r2SCAN+rVV10 gives YPSe3S [P-1] a mean Bader basin volume (Y) of 15.2 Å³, a mean Bader basin volume (P) of 13.5 Å³, a mean Bader basin volume (Se) of 32.5 Å³ and a mean Bader basin volume (S) of 28.5 Å³. r2SCAN gives Nb5Ge3C [P63/mcm] a mean Bader basin volume (Nb) of 14.2 Å³, a mean Bader basin volume (Ge) of 18.8 Å³ and a mean Bader basin volume (C) of 10.8 Å³. r2SCAN+rVV10 predicts that Rb2Tm2NpS6 [C2/m] has a mean Bader basin volume (Rb) of 28.3 Å³, a mean Bader basin volume (Tm) of 14.4 Å³, a mean Bader basin volume (Np) of 19.0 Å³ and a mean Bader basin volume (S) of 32.8 Å³. r2SCAN+rVV10 predicts that CsRbSiSeS2 [C2/m] has a mean Bader basin volume (Cs) of 39.5 Å³, a mean Bader basin volume (Rb) of 28.8 Å³, a mean Bader basin volume (Si) of 6.7 Å³, a mean Bader basin volume (Se) of 43.4 Å³ and a mean Bader basin volume (S) of 37.0 Å³. r2SCAN+U+rVV10 gives MoO(OH) [P21/m] a mean Bader basin volume (Mo) of 13.3 Å³, a mean Bader basin volume (O) of 13.5 Å³ and a mean Bader basin volume (H) of 1.3 Å³. r2SCAN gives ScVN2 [P63/mmc] a mean Bader basin volume (Sc) of 8.1 Å³, a mean Bader basin volume (V) of 8.4 Å³ and a mean Bader basin volume (N) of 11.1 Å³. r2SCAN gives Pt7Al2Sn [I4/mmm] a mean Bader basin volume (Pt) of 20.0 Å³, a mean Bader basin volume (Al) of 4.2 Å³ and a mean Bader basin volume (Sn) of 13.7 Å³. r2SCAN+rVV10 predicts that Tl2PbHgBr6 [R3] has a mean Bader basin volume (Tl) of 35.4 Å³, a mean Bader basin volume (Pb) of 24.7 Å³, a mean Bader basin volume (Hg) of 21.1 Å³ and a mean Bader basin volume (Br) of 38.4 Å³.